Calculations on PbYCuSe3 (space group No. 63) with r²SCAN yield an electrons per atom (filled shells, Pb 6s) of 2.0, a band centre from the valence band top (filled shells, Pb 6s) of -7.80 eV, an electrons per atom (filled shells, Pb 6p) of 1.5, an electrons per atom (filled shells, Y 4d) of 1.9, an electrons per atom (filled shells, Cu 3d) of 9.7 and a band centre from the valence band top (filled shells, Cu 3d) of -1.87 eV.
Calculations on Sr2CuO2Se (space group P4/mmm) with r²SCAN yield an electrons per atom (filled shells, Cu 3d) of 9.3, a band centre from the valence band top (filled shells, Cu 3d) of -2.70 eV, an electrons per atom (filled shells, O 2p) of 5.3, a band centre from the valence band top (filled shells, O 2p) of -3.01 eV, an electrons per atom (filled shells, Se 4p) of 5.4 and a band centre from the valence band top (filled shells, Se 4p) of -1.25 eV.
Calculations on Ag3AlF6 (space group No. 225) with r²SCAN yield an electrons per atom (filled shells, Ag 4d) of 10, a band centre from the valence band top (filled shells, Ag 4d) of -2.02 eV, an electrons per atom (filled shells, Al 3p) of 0.5, a band centre from the valence band top (filled shells, Al 3p) of -5.80 eV, an electrons per atom (filled shells, F 2p) of 5.7 and a band centre from the valence band top (filled shells, F 2p) of -4.67 eV.
With r2SCAN+rVV10, we obtain for C3H5N3O2 (space group No. 33) an electrons per atom (filled shells, C 2p) of 2.2, a band centre from the valence band top (filled shells, C 2p) of -6.16 eV, an electrons per atom (filled shells, H 1s) of 0.6, a band centre from the valence band top (filled shells, H 1s) of -6.59 eV, an electrons per atom (filled shells, O 2p) of 4.7 and a band centre from the valence band top (filled shells, O 2p) of -3.60 eV.
Calculations on SrMg5Ir2 (space group No. 71) with r²SCAN yield an electrons per atom (filled shells, Ir 5d) of 8.9 and a band centre from the Fermi level (filled shells, Ir 5d) of -2.09 eV.
With r²SCAN, we obtain for Ti4CoGa (space group No. 124) an electrons per atom (filled shells, Ti 3d) of 2.9, a band centre from the Fermi level (filled shells, Ti 3d) of -1.28 eV, an electrons per atom (filled shells, Co 3d) of 7.9, a band centre from the Fermi level (filled shells, Co 3d) of -2.32 eV, an electrons per atom (filled shells, Ga 4s) of 1.1 and a band centre from the Fermi level (filled shells, Ga 4s) of -6.67 eV.
With r²SCAN, we obtain for Ca2InSbO6 (space group C2/m) an electrons per atom (filled shells, Sb 5p) of 1.1, a band centre from the valence band top (filled shells, Sb 5p) of -4.16 eV, an electrons per atom (filled shells, O 2p) of 5.1 and a band centre from the valence band top (filled shells, O 2p) of -1.76 eV.
With r²SCAN, we obtain for HfZrFeNi (space group No. 216) an electrons per atom (filled shells, Ni 3d) of 8.7 and a band centre from the Fermi level (filled shells, Ni 3d) of -2.68 eV.
With r²SCAN, we obtain for SrSc2Ni9 (space group No. 166) an electrons per atom (filled shells, Sc 3d) of 1.9, a band centre from the Fermi level (filled shells, Sc 3d) of -2.38 eV, an electrons per atom (filled shells, Ni 3d) of 8.9 and a band centre from the Fermi level (filled shells, Ni 3d) of -1.96 eV.
Calculations on NdCoGe (space group P4/nmm) with r²SCAN yield an electrons per atom (filled shells, Ge 4p) of 3.2 and a band centre from the Fermi level (filled shells, Ge 4p) of -2.73 eV.
Calculations on Sr2Rh5B2 (space group R-3m) with r²SCAN yield an electrons per atom (filled shells, Rh 4d) of 8.4, a band centre from the Fermi level (filled shells, Rh 4d) of -2.34 eV, an electrons per atom (filled shells, B 2p) of 2.4 and a band centre from the Fermi level (filled shells, B 2p) of -4.08 eV.
With r2SCAN+U, we obtain for SrCoF6 (space group No. 12) an electrons per atom (filled shells, Co 3d) of 6.7, a band centre from the valence band top (filled shells, Co 3d) of -3.57 eV, an electrons per atom (filled shells, F 2p) of 5.6 and a band centre from the valence band top (filled shells, F 2p) of -2.21 eV.
Calculations on La4Pt2Ga5 (space group No. 10) with r²SCAN yield an electrons per atom (filled shells, Ga 4s) of 1.2, a band centre from the Fermi level (filled shells, Ga 4s) of -6.01 eV, an electrons per atom (filled shells, Ga 4p) of 2.0 and a band centre from the Fermi level (filled shells, Ga 4p) of -2.21 eV.
Calculations on Zr2CoH5 (space group No. 130) with r²SCAN yield an electrons per atom (filled shells, Zr 4d) of 3.2, a band centre from the Fermi level (filled shells, Zr 4d) of -3.32 eV, an electrons per atom (filled shells, Co 3d) of 7.9, a band centre from the Fermi level (filled shells, Co 3d) of -2.29 eV, an electrons per atom (filled shells, H 1s) of 1.1 and a band centre from the Fermi level (filled shells, H 1s) of -6.66 eV.
Calculations on C11H14N2O3 (space group No. 1) with r2SCAN+rVV10 yield an electrons per atom (filled shells, C 2p) of 2.7, a band centre from the valence band top (filled shells, C 2p) of -5.64 eV, an electrons per atom (filled shells, H 1s) of 0.7, a band centre from the valence band top (filled shells, H 1s) of -6.06 eV, an electrons per atom (filled shells, O 2p) of 4.3 and a band centre from the valence band top (filled shells, O 2p) of -4.57 eV.
With r²SCAN, we obtain for Ba2In3Ga4Sn (space group No. 115) an electrons per atom (filled shells, Sn 5p) of 2.6 and a band centre from the Fermi level (filled shells, Sn 5p) of -3.24 eV.
Calculations on anti-Ruddlesden-Popper Ca4Sb2O (space group No. 139) with r2SCAN+rVV10 yield an electrons per atom (filled shells, Sb 5s) of 1.8, a band centre from the valence band top (filled shells, Sb 5s) of -8.39 eV, an electrons per atom (filled shells, Sb 5p) of 5.0, a band centre from the valence band top (filled shells, Sb 5p) of -1.46 eV, an electrons per atom (filled shells, O 2p) of 5.4 and a band centre from the valence band top (filled shells, O 2p) of -3.81 eV.
With r²SCAN, we obtain for HfZr5N3 (space group Cmmm) an electrons per atom (filled shells, Hf 5d) of 2.7, a band centre from the Fermi level (filled shells, Hf 5d) of -2.23 eV, an electrons per atom (filled shells, Zr 4d) of 2.8, a band centre from the Fermi level (filled shells, Zr 4d) of -2.11 eV, an electrons per atom (filled shells, N 2p) of 4.1 and a band centre from the Fermi level (filled shells, N 2p) of -4.88 eV.
With r2SCAN+rVV10, we obtain for CsNaGe2Br6 (space group C2/c) an electrons per atom (filled shells, Cs 5p) of 6.0, a band centre from the valence band top (filled shells, Cs 5p) of -7.38 eV, an electrons per atom (filled shells, Ge 4s) of 1.8, a band centre from the valence band top (filled shells, Ge 4s) of -5.98 eV, an electrons per atom (filled shells, Ge 4p) of 1.9 and an electrons per atom (filled shells, Br 4p) of 5.4.
With r²SCAN, we obtain for Cu4Zn3 (space group R-3) an electrons per atom (filled shells, Cu 3d) of 9.8, a band centre from the Fermi level (filled shells, Cu 3d) of -3.32 eV, an electrons per atom (filled shells, Zn 3d) of 10 and a band centre from the Fermi level (filled shells, Zn 3d) of -7.73 eV.
With r2SCAN+rVV10, we obtain for C9H13ClN2O6 (space group No. 4) an electrons per atom (filled shells, C 2p) of 2.6, a band centre from the valence band top (filled shells, C 2p) of -4.38 eV, an electrons per atom (filled shells, H 1s) of 0.5, a band centre from the valence band top (filled shells, H 1s) of -5.72 eV, an electrons per atom (filled shells, O 2p) of 4.6 and a band centre from the valence band top (filled shells, O 2p) of -3.28 eV.
With r2SCAN+U, we obtain for Cs2LiPuI5 (space group Cmc21) an electrons per atom (filled shells, Cs 5p) of 6.0, a band centre from the valence band top (filled shells, Cs 5p) of -10.12 eV, an electrons per atom (filled shells, Pu 6d) of 1.4, an electrons per atom (filled shells, Pu 5f) of 6.0, a band centre from the valence band top (filled shells, Pu 5f) of -0.40 eV and an electrons per atom (filled shells, I 5p) of 5.5.
Calculations on ThNiSi (space group No. 109) with r²SCAN yield an electrons per atom (filled shells, Th 6d) of 2.9, a band centre from the Fermi level (filled shells, Th 6d) of -2.51 eV, an electrons per atom (filled shells, Th 5f) of 0.5, a band centre from the Fermi level (filled shells, Th 5f) of -1.65 eV, an electrons per atom (filled shells, Ni 3d) of 8.8 and a band centre from the Fermi level (filled shells, Ni 3d) of -2.12 eV.
With r²SCAN, we obtain for Zr6VTe2 (space group P-62m) an electrons per atom (filled shells, Zr 4d) of 3.2, a band centre from the Fermi level (filled shells, Zr 4d) of -1.76 eV, an electrons per atom (filled shells, V 3d) of 3.9, a band centre from the Fermi level (filled shells, V 3d) of -1.55 eV, an electrons per atom (filled shells, Te 5s) of 1.6 and a band centre from the Fermi level (filled shells, Te 5s) of -13.17 eV.
Calculations on SrPt2AlGe (space group No. 129) with r²SCAN yield an electrons per atom (filled shells, Pt 5d) of 9.1, a band centre from the Fermi level (filled shells, Pt 5d) of -3.79 eV, an electrons per atom (filled shells, Al 3p) of 2.2, a band centre from the Fermi level (filled shells, Al 3p) of -3.49 eV, an electrons per atom (filled shells, Ge 4s) of 1.6 and a band centre from the Fermi level (filled shells, Ge 4s) of -9.16 eV.
With r²SCAN, we obtain for SrCoIO6 (space group P312) an electrons per atom (filled shells, Co 3d) of 7.2, a band centre from the valence band top (filled shells, Co 3d) of -1.44 eV, an electrons per atom (filled shells, I 5p) of 1.4, a band centre from the valence band top (filled shells, I 5p) of -7.13 eV, an electrons per atom (filled shells, O 2p) of 5.0 and a band centre from the valence band top (filled shells, O 2p) of -3.52 eV.
Calculations on RhSnS3 (space group No. 11) with r2SCAN+rVV10 yield an electrons per atom (filled shells, Rh 4d) of 7.9, a band centre from the Fermi level (filled shells, Rh 4d) of -2.95 eV, an electrons per atom (filled shells, Sn 5s) of 1.5, a band centre from the Fermi level (filled shells, Sn 5s) of -6.97 eV, an electrons per atom (filled shells, Sn 5p) of 1.9 and an electrons per atom (filled shells, S 3p) of 4.4.
Calculations on EuPd2In7 (space group No. 139) with r²SCAN yield an electrons per atom (filled shells, In 5s) of 1.1, a band centre from the Fermi level (filled shells, In 5s) of -5.49 eV, an electrons per atom (filled shells, In 5p) of 1.9 and a band centre from the Fermi level (filled shells, In 5p) of -2.98 eV.
Calculations on Sr2Cu2O5 (space group Pbam) with r²SCAN yield an electrons per atom (filled shells, Cu 3d) of 9.0, a band centre from the Fermi level (filled shells, Cu 3d) of -3.06 eV, an electrons per atom (filled shells, O 2p) of 5.1 and a band centre from the Fermi level (filled shells, O 2p) of -2.30 eV.
With r²SCAN, we obtain for Ba2MgAu3As4 (space group P-4m2) an electrons per atom (filled shells, As 4p) of 4.2 and a band centre from the Fermi level (filled shells, As 4p) of -3.25 eV.
Calculations on Sc2Ni (space group No. 227) with r²SCAN yield an electrons per atom (filled shells, Sc 3d) of 1.9, a band centre from the Fermi level (filled shells, Sc 3d) of -1.43 eV, an electrons per atom (filled shells, Ni 3d) of 8.9 and a band centre from the Fermi level (filled shells, Ni 3d) of -2.01 eV.
Calculations on C15H10Cl2N2O2 (space group No. 2) with r2SCAN+rVV10 yield an electrons per atom (filled shells, N 2p) of 3.2, a band centre from the valence band top (filled shells, N 2p) of -5.69 eV, an electrons per atom (filled shells, Cl 3p) of 5.0 and a band centre from the valence band top (filled shells, Cl 3p) of -3.35 eV.